Computed values

compound  symmetry  system  observed  functional  remark  result
bare Ru(0001) slab  -  reaction Ru(PhEt)(Et-chd) → Ru(PhEt)* + Et-chd* (Ru(PhEt)(Et-chd) = (1-ethyl-1,4-cyclohexadiene)(ethylbenzene)ruthenium) at a full inhibitor layer of pyridine (bound by pyridine → pyridine*; 2.5 per nm²), 1.57 nm² surface unit cell  -  rev-vdW-DF2//r²SCAN+rVV10  not checked against measurements; from a constrained structure, not a true saddle; its electronic state is in doubt; the inhibitors move aside, over an unknown barrier  energy of the transition state with respect to the separated reactants 4.12 eV; activation energy E<sub>a</sub> referenced to the adsorbed state 5.03 eV; shift of the transition-state energy by the inhibitor, inhibited less uninhibited surface, each at its best site 5.79 eV
isolated system of one neutral fluorine atom and one neutral sodium atom  -  lowest state found, referenced to the free atoms  -  scalar-relativistic ωB97M-V  not checked against measurements  V(r = 0.8 Å) 58.24 eV; V(r = 0.9 Å) 41.16 eV; V(r = 1 Å) 27.22 eV; V(r = 1.1 Å) 16.06 eV; V(r = 1.2 Å) 7.932 eV; V(r = 1.3 Å) 2.664 eV
clean, distorted cubic TaN(100) surface  -  surface Ta atom (bonded to 5 N, and to O of the adsorbate; 0.5 Å below the adsorbate-free surface's top heavy atom) beside reacted acetic acid (split into C2H3O (on Ta) and OH (on Ta)), adsorbed at a surface density of 0.65 × 10¹⁴ per cm²  -  RPBE ΔSCF on r²SCAN+rVV10 geometries  its lab check passed, but had no case like this; the thin slab distorts; the surface is metastable, as it has a lower form; the slab is probably too thin, so it may be 0.4 eV off; its calibration, in a metal, may not carry over; other products may be lower  Ta 4f7/2 binding energy (referenced to the Fermi level, calibrated to one measured line) 24.23 eV
splitting of CHCHCHCC* into C<sub>2</sub>H<sub>2</sub>* and CHCC* on the NbSi<sub>2</sub>(10-12) surface with silicon as the outermost layer  -  -  -  optB88-vdW//rev-vdW-DF2  the same calculation in rev-vdW-DF2 missed its lab check; the barrier may be far too high, as the path may not begin at the reactant's lowest pose  reaction barrier measured from the adsorbed reactant 1.68 eV
gaseous n-C3F7I  -  name: heptafluoro-1-iodopropane  -  binary-encounter-Bethe (BEB) theory on Hartree-Fock orbitals with an ωB97M-V threshold  not checked against measurements  total electron-impact ionization cross section at 12 eV 0.603 Å²; total electron-impact ionization cross section at 15 eV 1.67 Å²; total electron-impact ionization cross section at 20 eV 3.34 Å²; total electron-impact ionization cross section at 30 eV 7.37 Å²; total electron-impact ionization cross section at 50 eV 12.0 Å²; total electron-impact ionization cross section at 70 eV 13.8 Å²
cubic nickel monoaluminide  Pm-3m, no. 221  substitutional Sb on the Ni site  -  r²SCAN + defect scattering theory  not checked against measurements; may not be converged with the cell's size  residual resistivity increase per at.% of defects, dilute limit 5.36 μΩ cm per at.%
β-gallium oxide  C2/m, no. 12  As at an interstitial site, Δμ<sub>i</sub> = 0 for all elements, relative to the elemental phases  -  r²SCAN with HSE06 band edges  a lower state may be missing; an unsure finite-size correction; not checked against measurements  formation energy (E<sub>F</sub> = E<sub>g</sub>/2) 3.19 eV; thermodynamically stable charge state at E<sub>F</sub> = E<sub>VBM</sub> + E<sub>g</sub>/2 3 e
Gd-substituted polar orthorhombic Hf<sub>0.5</sub>Zr<sub>0.5</sub>O<sub>2</sub> with Gd on 18.8% of cation sites and 4.69% of the O sites vacant to compensate it  -  zero pressure, one Hf<sub>13</sub>Zr<sub>13</sub>Gd<sub>6</sub>O<sub>61</sub> SQS  -  HSE06  not checked against measurements; the polar phase is strongly distorted; a more distorted form of the stress-free polar phase is lower  B<sub>VRH</sub> 193 GPa; VRH shear modulus 83 GPa
gaseous Al(C2H5)2(EtCp)  -  -  -  PBE0-D3(BJ)  -  electric dipole moment 1.04 D; E(HOMO) -5.93 eV; calculated HOMO–LUMO energy gap 5.62 eV; ZPE 708.5 kJ mol⁻¹; standard-state entropy at 298 K 510 J/(mol K)
isolated system of one neutral neon atom and one neutral zirconium atom  -  lowest state found, referenced to the free atoms  -  scalar-relativistic r²SCAN  not checked against measurements; r2SCAN's free Zr atom has a configuration that isn't the lowest in CCSD(T)  V(r = 0.8 Å) 162.1 eV; V(r = 0.9 Å) 102.1 eV; V(r = 1 Å) 66.84 eV; V(r = 1.1 Å) 44.60 eV; V(r = 1.2 Å) 29.85 eV; V(r = 1.3 Å) 19.86 eV
the gas-phase ion-pair formation e⁻ + CHF2CH2 → C2H3F⁺ + F⁻ + e⁻  -  parent molecule: 2,2-difluoroethyl radical  -  PBE0-D3(BJ)//ωB97X-D3(BJ)  not checked against measurements  0 K thermochemical threshold energy 9.20 eV
HfO<sub>2</sub>(-111) (monoclinic, clean surface)  -  ordered monolayer of the sulfonic acid C12H26O3S (R-SO3H → RSO3* + H*, R = dodecyl, H* on a surface anion), 2.29 molecules/nm², 1 per cell  -  BEEF-vdW on rev-vdW-DF2 geometries  this kind of calculation missed its lab check; such changes were mostly too negative  ΔΦ (vacuum level shift, no band bending) -1.23 eV
AlH(OH)⁻(g) → AlH(g) + OH⁻(g)  -  -  -  ωB97M-V//ωB97X-D3(BJ)  not checked against measurements  reaction energy for dissociation at 0 K 3.29 eV
Al  Fm-3m  free-standing 0.71 nm thick (110) film, 5 atomic layers, 300 K, current along [001]  -  r2SCAN  not checked against measurements  width-normalized ballistic conductance at ΔE<sub>F</sub> = -0.2 eV 8.78 G₀/nm; width-normalized ballistic conductance at ΔE<sub>F</sub> = -0.1 eV 9.06 G₀/nm; width-normalized ballistic conductance at ΔE<sub>F</sub> = +0.1 eV 9.90 G₀/nm; width-normalized ballistic conductance at ΔE<sub>F</sub> = +0.2 eV 10.6 G₀/nm
hafnium lead carbide MAX phase  -  -  -  PBEsol  not checked against measurements  ρ₀λ product along a (constant mean free path approximation) 10.2 ×10⁻¹⁶ Ω m²; ρ₀λ product along c (constant mean free path approximation) 34.6 ×10⁻¹⁶ Ω m²; orientation-averaged ρ₀λ figure of merit in the constant-mean-free-path approximation 13.3 ×10⁻¹⁶ Ω m²
trigonal ditantalum nitride  P-3m1, no. 164  -  a = 3.048, c = 4.918 Å (Mo2C type, pseudohexagonal)  r2SCAN  -  lattice constant a 3.074 Å; lattice parameter c 4.895 Å